Simulation summary

| compound | symmetry | case | method | remark | result |
|---|---|---|---|---|---|
| anatase (TiO2) | - | Mn interstitial, optimal growth conditions for doping, Mn at -0.32 eV on a chemical-potential scale where the pure element is 0 | r²SCAN with HSE06 band edges | a lower state may be missing; an unsure finite-size correction; not checked against measurements | charge-state +6 formation energy (EF at the VB maximum) -12.32 eV; charge-state +5 formation energy (EF at the VB maximum) -11.89 eV |
| InN | - | Ti interstitial, with Δμ_Ti = -3.77 eV relative to the elemental phase | r²SCAN with HSE06 band edges + a hydrogenic model with r²SCAN's band mass | an unsure finite-size correction; a lower state may be missing; not checked against measurements | charge-state +3 formation energy (EF at the VB maximum) 0.55 eV; charge-state +2 formation energy (EF at the VB maximum) 1.18 eV; charge-state +1 formation energy (EF at the VB maximum) 1.84 eV; charge-state 0 formation energy (EF at the VB maximum) 2.51 eV |
| cubic diamond (C) | - | substitutional Br, best-case growth conditions for incorporation, μ_Br = -1.08 eV and μ_C = 0.12 eV with the elemental standard states as zero | r²SCAN with HSE06 band edges | not converged with the cell's size; not checked against measurements | charge-state +1 formation energy (EF at the VB maximum) 16.95 eV; charge-state 0 formation energy (EF at the VB maximum) 19.99 eV; charge-state -1 formation energy (EF at the VB maximum) 24.11 eV; charge-state -2 formation energy (EF at the VB maximum) 29.45 eV; defect formation enthalpy with the Fermi energy at midgap 19.60 eV |
| CuAu-ordered GaAlAs2 | P-4m2 | Cd on Al's site, an ordered alloy, in the growth that favours it most, with chemical potentials relative to the elements of -0.23 eV for Cd and -1.15 eV for Al | r²SCAN with HSE06 band edges | not checked against measurements | charge-state 0 formation energy (EF at the VB maximum) 1.11 eV; charge-state -1 formation energy (EF at the VB maximum) 1.22 eV; defect formation enthalpy with the Fermi energy at midgap 0.30 eV |
| HfZrO4 | P-1 | C on Hf's site, an ordered alloy, in the growth that favours it most, with chemical potentials relative to the elements of -1.89 eV for C and -9.21 eV for Hf | r²SCAN with HSE06 band edges | not checked against measurements | charge-state 0 formation energy (EF at the VB maximum) 2.00 eV; charge-state -1 formation energy (EF at the VB maximum) 6.34 eV; charge-state -2 formation energy (EF at the VB maximum) 10.89 eV; defect formation enthalpy with the Fermi energy at midgap 2.00 eV |
| Pb2ZrTiO6 | R3m | vanadium (V, which isn't a vacancy) on Zr's site, in the growth that favours it most, with chemical potentials relative to the elements of -3.65 eV for V and -6.26 eV for Zr | r²SCAN with HSE06 band edges | not checked against measurements | charge-state +1 formation energy (EF at the VB maximum) -1.77 eV; charge-state 0 formation energy (EF at the VB maximum) 0.37 eV; charge-state -1 formation energy (EF at the VB maximum) 2.86 eV; charge-state -2 formation energy (EF at the VB maximum) 5.75 eV; defect formation enthalpy with the Fermi energy at midgap 0.17 eV |
| AlAs | - | Ga-for-Al substitution, best-case growth conditions for incorporation, μ_Ga = 0 eV and μ_Al = -0.35 eV with the elemental standard states as zero | r²SCAN with HSE06 band edges | not checked against measurements | charge-state 0 formation energy (EF at the VB maximum) 0.03 eV; defect formation enthalpy with the Fermi energy at midgap 0.03 eV |
| rhombohedral BaTiO3 | - | Ar interstitial, optimal growth conditions for doping, Ar at 0 eV on a chemical-potential scale where the pure element is 0 | r²SCAN with HSE06 band edges | a lower state may be missing; an unsure finite-size correction; not checked against measurements | charge-state +4 formation energy (EF at the VB maximum) 2.28 eV |
| monoclinic ScAl7N8 | Cm, #8 | Ni interstitial, chemically ordered alloy, growth conditions giving the lowest formation energy, Δμ(Ni) = 0 eV with respect to elemental Ni | r²SCAN with HSE06 band edges | a lower state may be missing; not checked against measurements | charge-state +2 formation energy (EF at the VB maximum) -0.62 eV; charge-state +1 formation energy (EF at the VB maximum) 1.45 eV; charge-state 0 formation energy (EF at the VB maximum) 4.38 eV; charge-state -1 formation energy (EF at the VB maximum) 9.42 eV; charge-state -2 formation energy (EF at the VB maximum) 14.52 eV; defect formation enthalpy with the Fermi energy at midgap 4.13 eV |
| B-Ta2O5 | C2/c, #15 | Pt interstitial, chemical potentials referenced to the elemental phases | hybrid DFT (HSE06) | not converged with the cell's size; a lower state may be missing; an unsure finite-size correction; a hybrid suits this metal reservoir poorly; not checked against measurements | charge-state +6 formation energy (EF at the VB maximum) -8.15 eV |
| ferroelectric orthorhombic HfO2 | - | Sr-for-Hf substitution, best-case growth conditions for incorporation, μ_Sr = -5.78 eV and μ_Hf = -9.15 eV with the elemental standard states as zero | r²SCAN with HSE06 band edges + a polaron self-interaction correction | not checked against measurements | charge-state -1 formation energy (EF at the VB maximum) 5.35 eV |
| α-quartz SiO2 | P3221 | Pd on Si's site, in the growth that favours it most, with chemical potentials relative to the elements of -0.08 eV for Pd and -6.86 eV for Si | r²SCAN with HSE06 band edges | not converged with the cell's size; an unsure finite-size correction; not checked against measurements | charge-state -3 formation energy (EF at the VB maximum) 20.60 eV; charge-state -4 formation energy (EF at the VB maximum) 28.08 eV |
| ferroelectric orthorhombic ZrO2 | - | Rh-for-Zr substitution, best-case growth conditions for incorporation, μ_Rh = -0.32 eV and μ_Zr = -8.63 eV with the elemental standard states as zero | r²SCAN with HSE06 band edges | not checked against measurements | charge-state +3 formation energy (EF at the VB maximum) -0.68 eV; charge-state +2 formation energy (EF at the VB maximum) -0.54 eV; charge-state +1 formation energy (EF at the VB maximum) 0.25 eV; charge-state 0 formation energy (EF at the VB maximum) 1.65 eV; charge-state -1 formation energy (EF at the VB maximum) 3.76 eV; charge-state -2 formation energy (EF at the VB maximum) 7.36 eV |
| zinc-blende ZnSe | F-43m | interstitial Cr, in the growth that favours it most, with chemical potentials relative to the elements of 0 eV for Cr | r²SCAN with HSE06 band edges | a lower state may be missing; an unsure finite-size correction; not checked against measurements | charge-state +3 formation energy (EF at the VB maximum) -0.13 eV |
| sinoite (Si2ON2) | - | As interstitial, optimal growth conditions for doping, As at 0 eV on a chemical-potential scale where the pure element is 0 | r²SCAN with HSE06 band edges | a lower state may be missing; not checked against measurements | charge-state +1 formation energy (EF at the VB maximum) 2.18 eV; charge-state 0 formation energy (EF at the VB maximum) 5.51 eV; charge-state -1 formation energy (EF at the VB maximum) 9.49 eV; charge-state -2 formation energy (EF at the VB maximum) 14.50 eV; defect formation enthalpy with the Fermi energy at midgap 5.49 eV |
| AlSb | F-43m | F on Sb's site, in the growth that favours it most, with chemical potentials relative to the elements of -5.22 eV for F and -0.48 eV for Sb | r²SCAN+rVV10 with HSE06 band edges | an unsure finite-size correction; not checked against measurements | charge-state -3 formation energy (EF at the VB maximum) 7.67 eV |